Simulation summary

* cubic VCr7 (space group Pm-3): RPA@r2SCAN ΔE_mix vs. Pm-3n Cr and Pm-3n V 3.123 meV/atom
* V5Cr3 (space group R32): LDA (remark: doubtful: it includes the strain energy of another functional's geometry) ΔE_mix vs. Pm-3n Cr and Pm-3n V -6.044 meV/atom